First-principles data

Calculations on a slab model of the orthorhombic Pca21 ZrO2 (100) surface (free-standing, 6 cation layers) (polar axis along c, 2 HCl adsorbed on each surface per 26 Å² cell) with LDA on r²SCAN+rVV10 geometries (remark: not checked against measurements) yield an E_surf (mean of both faces, relative to the crystal and free HCl at 0 K) of -0.4 J/m², a ΔE vs. bulk m-phase (P21/c) and free HCl at 0 K of -72.2 meV per cation, a polymorph energy of the bulk from which the slab was cut, measured from the monoclinic (P21/c) bulk of 40.1 meV per cation and a mean HCl uptake energy per molecule, relative to the adsorbate-free film (negative if downhill) of -1.732 eV.
With optB88-vdW//rev-vdW-DF2, we obtain for orthorhombic zirconium disilicide (110) (space group #63) (outer planes as cut: Zr/Zr/Si/Si at depths of 0.0/0.8/1.3/2.0 Å, axes: 3.7 × 14.8 × 3.7 Å) (remark: not checked against measurements) an E_surf (at mid-range chemical potentials) of 2.7 J/m².